Simulation summary

With r2SCAN, we obtain for Li2Y2MgHfZr2N7 in R3m a G-modulus of 132 GPa and an elastic modulus of 317 GPa.

Calculations on PbHg2Te4 in I-4 with r2SCAN+rVV10 yield a G-modulus of 13 GPa and an elastic modulus of 33 GPa.

Calculations on TlNi3ScHf3Te8 in P3m1 with r2SCAN yield a G-modulus of 14 GPa and an elastic modulus of 35 GPa.

With PBEsol, we obtain for MgAlZr6N8 in P3m1 a G-modulus of 132 GPa and an elastic modulus of 331 GPa.

With r2SCAN, we obtain for WMn3B4 in Cmc21 a G-modulus of 186 GPa and an elastic modulus of 442 GPa.

Calculations on Ca2FeNbO6 in R3 with r2SCAN+U yield a G-modulus of 78 GPa and an elastic modulus of 199 GPa.

With r2SCAN, we obtain for Ag3SbS4 in Pmn21 a G-modulus of 12 GPa and an elastic modulus of 33 GPa.

Calculations on ScAl4Ti5N10 in P3m1 with r2SCAN yield a G-modulus of 151 GPa and an elastic modulus of 376 GPa.

With PBEsol, we obtain for Ti2N in Pbcn a G-modulus of 110 GPa and an elastic modulus of 281 GPa.

With r2SCAN+U, we obtain for CrTiO3 in Cc a G-modulus of 93 GPa and an elastic modulus of 244 GPa.

With r2SCAN, we obtain for LaOS in Cmce a G-modulus of 43 GPa and an elastic modulus of 111 GPa.

Calculations on YZr4C4O in I4/m with r2SCAN yield a G-modulus of 159 GPa and an elastic modulus of 379 GPa.

With r2SCAN+rVV10, we obtain for PaNb3O10 in P6/mmm a G-modulus of 105 GPa and an elastic modulus of 273 GPa.

Calculations on KCa3GaAl2Ge3O14 in Cm with r2SCAN+rVV10 yield a G-modulus of 45 GPa and an elastic modulus of 117 GPa.

Calculations on Y8Pt8O27 in P-4m2 with r2SCAN yield a G-modulus of 87 GPa and an elastic modulus of 229 GPa.

With r2SCAN, we obtain for MgZrFe4 in F-43m a G-modulus of 53 GPa and an elastic modulus of 136 GPa.